- ordered Ta₀.₇₅Nb₀.₂₅(0 1 0) surface (Cmmm, no. 65), 9.4-Å-thick slab: PET-OMAD-S (machine-learned potential) surface energy 2.42 J/m²
- InGaAlBSb4 (Cm): PET-MAD-S 1.6 (machine-learned potential) shear modulus (Hill average) 31.08 GPa, Young's modulus (Hill average) 78.29 GPa, highest zone-centre vibration of the computed cell 488.0 cm⁻¹, energy of mixing from InGaAl2Sb4 and InGaB2Sb4 in the Cm structure 38.29 meV/atom, Poisson's ratio (Hill average) 0.259, Vickers hardness (empirical estimate) 4.694 GPa
- ordered SnTe₁.₅Se₀.₅ (Cm, no. 8): PBE+D3(BJ) mean distance from Te to its 3 nearest neighbours 3.011 Å
- tetragonal iron hemiboride(1 0 1) surface (I4/mcm, no. 140), 4.8-Å-thick slab: r2SCAN+rVV10 net moment 1.67 μB per atom
- WSiC₂ (R3m, no. 160), gallium incorporated on the silicon sublattice, doped with 25% gallium: PBE density of states within about 0.4 eV of the Fermi level 0.335 states/eV per atom
- ordered InTe₀.₅Se₀.₅ (R3m, no. 160), atomically thin sheet, 2 monolayers: r2SCAN+D3(BJ) (remark: doubtful) ionization potential 5.29 eV
- PtSSe (P3m1, no. 156), neutral hydrogen interstitial, 24-atom supercell: HSE06 calculated widest gap near the Fermi level 0.233 eV, calculated gap between filled and empty levels 0.000 eV
- Sn₃S₅Se (P3m1, no. 156), tellurium incorporated on the sulfur sublattice (site 2 of 5), 1-in-20 replacement: PBE+D3(BJ) lattice constant a 3.713 Å, lattice constant c 17.80 Å, mean distance from the doped site to its 3 nearest neighbours 2.865 Å, change in volume per atom 1.929 %
- ordered InP₀.₆As₀.₄(1 0 0) surface (Imm2, no. 44), 8.6-Å-thick slab: PBE mean distance to the nearest neighbour 2.573 Å, distance between the film's outermost nuclei 7.131 Å, shortest distance between two atoms 2.544 Å
- InGa₅Se₄S₂ (Cm, no. 8), atomically thin sheet, 1L: HSE06@PBE calculated band gap 2.83 eV
- TiNbO4 (Cmmm), (010) surface, 6.8 Å film: SevenNet-l3i5 (machine-learned potential) surface energy 0.53 J/m²
- TiSn₂S₃Se₃ (R3, no. 146), atomically thin sheet, 2 monolayers: HSE06 (remark: doubtful) ionization potential 6.58 eV
- Ti3InO6 (R3): PBE energy of formation -2.45 eV per atom
- Co3Zn2 (P3m1): PBEsol density of states within about 0.4 eV of the Fermi level 0.857 states/eV per atom, spin polarisation near the Fermi level -43.98 %, largest spin moment on one atom 1.540 μB
- ordered In₀.₅Ga₀.₅P (P3m1, no. 156), cadmium incorporated on the gallium sublattice (site 3 of 3), doped with 11.1% cadmium: PBE (remark: doubtful) net spin moment of the cell 0.309 μB, largest spin moment on one atom 0.028 μB
- ScGaAl6N8 (C2/m), neutral N vacancy (next to 4 Al, 1 Ga and 1 Sc), 48-atom cell, from the pure elements: PBEsol defect formation energy 4.77 eV